Computed values

At the rSCAN level, LuNi2Si2 in I4/mmm (-3% biaxial strain in the (001) plane) shows a density of states within about 0.2 eV of the Fermi level of 0.690 states/eV per atom.
At the TPSS level, PbNbO3 in Pm-3m (on the lattice of PbTiO3) shows a density of states within about 0.2 eV of the Fermi level of 0.366 states/eV per atom.